Simulation summary

gaseous MoBr2(CO)4, name: dibromotetracarbonylmolybdenum by ωB97X-D3(BJ) -> Mo-Br distance (center to ligand) 2.495 Å, Mo-C distance (center to ligand) 2.109 Å, Br-Mo-Br angle 180 degrees, Br-Mo-C angle 90 degrees, smallest C-Mo-C angle 90 degrees, largest C-Mo-C angle 180 degrees
transition state for MoO2Br2 + SiCl(OSiH3)3 → MoO2BrCl + SiBr(OSiH3)3 in the gas phase, singlet path; second reactant: a molecular model of a chloride; surface modeled: silica by ωB97X-D3(BJ) -> Mo-Br distance (breaking bond) 2.57 Å, Mo-Br Mayer bond order (breaking bond) 0.70, Si-Cl distance (breaking bond) 2.40 Å, Si-Cl Mayer bond order (breaking bond) 0.56, Mo-Cl distance (forming bond) 2.55 Å, Mo-Cl Mayer bond order (forming bond) 0.52